* O<sub>3</sub> on Rh(111) with 2.5 Me-amd nm⁻² preadsorbed, 1.57 nm² cell, Me-amd: N,N'-dimethylacetamidinate: rev-vdW-DF2 (remark: this method missed its lab check on clean surfaces; includes a transfer of charge that depends on the cell, and is probably overstated; an adsorbed state may be short-lived; only a state on top of the layer, and a chemisorbed one may have been missed; it may split as it lands) adsorption energy (negative values indicate binding) -1.27 eV
* atomic I adsorbed on δ-Ni<sub>2</sub>Si(100) (indexed with b < a < c, Ni termination) pre-dosed to 2.9 PF<sub>3</sub> per nm², 1.05 nm² cell: r2SCAN+rVV10//rev-vdW-DF2 (remark: the same calculation in rev-vdW-DF2 missed its lab check on clean surfaces) adsorption energy (negative values indicate binding) -3.01 eV, adsorption energy difference from the bare surface (positive if weaker) 0.22 eV
* ScCl<sub>3</sub>/Al<sub>3</sub>Sc(111) adsorption system (Al/Sc-terminated, 3.4 CH<sub>3</sub>CH(CH<sub>2</sub>)CH<sub>3</sub>/nm² preadsorbed), 1.16 nm² cell: r2SCAN+rVV10//rev-vdW-DF2 (remark: the same calculation in rev-vdW-DF2 missed its lab check on clean surfaces; the layer rearranges into a higher form than its reference, and a lower one may exist) adsorption energy (negative values indicate binding) -1.52 eV, adsorption energy difference from the bare surface (positive if weaker) 1.60 eV
* H<sub>2</sub>/Ir(211) with 2.2 EtCp nm⁻² preadsorbed, 1.82 nm² cell: optB88-vdW//rev-vdW-DF2 (remark: the same calculation in rev-vdW-DF2 missed its lab check on clean surfaces) adsorption energy (negative values indicate binding) -0.09 eV
* atomic I coadsorbed with a pre-existing Br adlayer (7.4 atoms nm⁻²) on Si-terminated Mo<sub>3</sub>Si(110), 1.35 nm² cell: r2SCAN+rVV10//rev-vdW-DF2 (remark: the same calculation in rev-vdW-DF2 missed its lab check on clean surfaces; the layer rearranges into a higher form than its reference, and a lower one may exist) adsorption energy (negative values indicate binding) -1.48 eV, adsorption energy difference from the bare surface (positive if weaker) 1.08 eV
* Cu(acac)2 adsorbed on Al-terminated θ-CuAl2(001) precovered with 2.7 CH3CH(CH2)CH3 per nm², 1.83 nm² cell, acac: acetylacetonate: rev-vdW-DF2 (remark: this method missed its lab check on clean surfaces; the surface itself rearranges; the layer rearranges into a higher form than its reference, and a lower one may exist; it may split as it lands; the search may have missed a lower arrangement of the layer) adsorption energy (negative values indicate binding) -4.41 eV
* Ni(PF<sub>3</sub>)<sub>4</sub>/NiSi(111) adsorption system (Ni/Si-terminated, 1.9 PF<sub>3</sub>/nm² preadsorbed), 1.54 nm² cell: optB88-vdW//rev-vdW-DF2 (remark: the same calculation in rev-vdW-DF2 missed its lab check on clean surfaces) adsorption energy (negative values indicate binding) -0.97 eV, adsorption energy difference from the bare surface (positive if weaker) -0.23 eV
* atomic I adsorbed on Ru/Si-terminated CsCl-type RuSi(110) precovered with 14.4 Si per nm², 0.97 nm² cell: RPBE//rev-vdW-DF2 (remark: the same calculation in rev-vdW-DF2 missed its lab check on clean surfaces; the surface itself rearranges) adsorption energy (negative values indicate binding) -2.03 eV, adsorption energy difference from the bare surface (positive if weaker) 0.09 eV
* WCl<sub>5</sub> on a Ge(100)-(2×1) slab whose dimers each hold one OH and one H, with all OH on the same side of the row, coverage 0.78 per nm², intact: rev-vdW-DF2//r2SCAN+rVV10 (remark: not checked against measurements; a bond of the surface opens) E<sub>ads</sub> (negative for stable adsorption) -2.08 eV
* PH3 adsorbed on bare ZrN(100), coverage 0.73 per nm², intact: r2SCAN+rVV10 (remark: this method missed its lab check; the program warned about an electronic state) E<sub>ads</sub> (negative for stable adsorption) -0.77 eV
* CH<sub>3</sub>OH(ads) on Ru(0001) with an initial acetylacetonate coverage of 2.5 per nm², 1.59 nm² cell, acac: acetylacetonate: r2SCAN+rVV10//rev-vdW-DF2 (remark: the same calculation in rev-vdW-DF2 missed its lab check on clean surfaces) adsorption energy (negative values indicate binding) -1.01 eV
* SiHMe3 adsorbed on hydroxylated monoclinic HfO2(001), with 7.6 bridging OH per nm², coverage 0.95 per nm², intact: rev-vdW-DF2//r2SCAN+rVV10 (remark: not checked against measurements) E<sub>ads</sub> (negative for stable adsorption) -0.57 eV